formula	space group	functional	average volume per atom [Å³ per atom]
SnSrP2Se6	Pc	r²SCAN+rVV10	26.3
VMoB2O6	R-3	r²SCAN+U	9.6
NbLiSiO5	Cc	r2SCAN	12.0
Pd3Pb2S2	Cmcm	r2SCAN	21.2